Simulation summary

In2Al2S5O (space group C2, No. 5), uniaxially strained by +2% along [100]
functional: DFT-PBEsol
lattice parameter a: 10.95 Å
b lattice parameter: 6.069 Å
c: 6.433 Å
density ρ: 4.274 g/cm3
average nearest-neighbor distance: 2.254 Å
shortest Al–X distance (X in the first shell): 2.037 Å

MnFe5 (space group P-3m1, No. 164), biaxial ε∥ = +0.75%, (0001) plane
functional: DFT-PBEsol
lattice parameter a: 3.963 Å
c: 4.795 Å
density ρ: 8.509 g/cm3
average nearest-neighbor distance: 2.392 Å
shortest Mn–X distance (X in the first shell): 2.397 Å
first-shell Mn bond distance (max.): 2.423 Å

HfSSe (space group P3m1, No. 156), uniaxially strained by +3% along [0001]
functional: PBE+D3(BJ)
lattice parameter a: 3.651 Å
c: 6.103 Å
density ρ: 6.823 g/cm3
average nearest-neighbor distance: 2.581 Å
shortest Hf–X distance (X in the first shell): 2.536 Å
first-shell Hf bond distance (max.): 2.671 Å

Ti3Al5 (space group Pmmm, No. 47)
functional: DFT-PBEsol
lattice parameter a: 3.888 Å
b lattice parameter: 4.003 Å
c: 8.059 Å
density ρ: 3.688 g/cm3
average nearest-neighbor distance: 2.744 Å
shortest Al–X distance (X in the first shell): 2.716 Å

Al3B5N8 (space group Pmm2), at 2 GPa
functional: rev-vdW-DF2
lattice parameter a: 2.700 Å
b lattice parameter: 6.016 Å
c: 9.693 Å
density ρ: 2.605 g/cm3
average nearest-neighbor distance: 1.524 Å
shortest Al–X distance (X in the first shell): 1.693 Å

Cu3Co3WO8 (space group R-3m, No. 166)
functional: PBE+U
lattice parameter a: 6.172 Å
c: 15.27 Å

ordered Sn0.5Ge0.5Te (space group R3m, No. 160)
functional: DFT-PBEsol
lattice parameter a: 4.295 Å
c: 43.02 Å
density ρ: 6.474 g/cm3
average nearest-neighbor distance: 2.951 Å
shortest Te–X distance (X in the first shell): 2.882 Å
first-shell Te bond distance (max.): 3.255 Å

Tm2Co3Ga9 (space group Cmcm, No. 63)
functional: DFT-PBE
lattice parameter a: 12.70 Å
b lattice parameter: 7.361 Å
c: 9.374 Å

CoCuAl2 (space group Cmme, No. 67), biaxial ε∥ = +1.5%, (001) plane
functional: DFT-PBE
lattice parameter a: 5.096 Å
b lattice parameter: 8.025 Å
c: 5.005 Å
density ρ: 5.726 g/cm3
average nearest-neighbor distance: 2.494 Å
shortest Co–X distance (X in the first shell): 2.486 Å

MnFePtNi (space group Pmmm, No. 47), uniaxially strained by -3% along [001]
functional: DFT-PBEsol
lattice parameter a: 3.684 Å
b lattice parameter: 3.706 Å
c: 3.570 Å
density ρ: 12.42 g/cm3
average nearest-neighbor distance: 2.565 Å
shortest Pt–X distance (X in the first shell): 2.565 Å

CrWN2 (space group Pmm2, No. 25), uniaxially strained by +1% along [010]
functional: DFT-PBEsol
lattice parameter a: 2.735 Å
b lattice parameter: 2.801 Å
c: 4.757 Å
density ρ: 12.02 g/cm3
average nearest-neighbor distance: 2.093 Å
shortest N–X distance (X in the first shell): 2.083 Å

Au2In (space group P63/mmc, No. 194), pressure: 2.5 GPa
functional: DFT-PBE
lattice parameter a: 4.812 Å
density ρ: 14.60 g/cm3
average nearest-neighbor distance: 2.814 Å
d_avg (Au site to first-shell neighbours): 3.049 Å

LaTaP2Cl2 (space group R-3m)
functional: DFT-PBE
lattice parameter a: 4.731 Å
c: 21.59 Å
density ρ: 5.389 g/cm3
average nearest-neighbor distance: 2.608 Å

Ba2AlTaO6 (space group P4/mmm), at 12 GPa
functional: DFT-PBEsol
lattice parameter a: 3.924 Å
c: 7.767 Å
density ρ: 8.034 g/cm3
average nearest-neighbor distance: 2.087 Å
mean Al-site bond distance (CN = 6): 1.953 Å

SnSi3CGe3 (space group Cm), -0.75% uniaxial strain along [010]
functional: DFT-PBE
lattice parameter a: 12.74 Å
b lattice parameter: 3.761 Å
c: 6.813 Å
density ρ: 4.469 g/cm3
average nearest-neighbor distance: 2.217 Å
shortest Sn–X distance (X in the first shell): 2.263 Å

RuNbP2 (space group P3m1, No. 156), pressure: 6 GPa
functional: DFT-PBE
lattice parameter a: 3.977 Å
c: 4.991 Å
density ρ: 6.216 g/cm3
average nearest-neighbor distance: 2.371 Å
mean P-site bond distance (CN = 4): 2.391 Å